(2×2) phase of fcc-site O on Ir(111) at 1/4 ML coverage, surface Ir atom (bonded to 9 Ir, and to N of the adsorbate; 1.0 Å below the adsorbate-free surface's top heavy atom; one of 2 alike) beside intact adsorbed Zr(NMe2)4, coverage 0.98 per nm² by r2SCAN on r2SCAN+rVV10 geometries -> Ir Bader charge (ground state) 0.16 e, Bader charge of Ir with the core hole (hole charge included) -0.01 e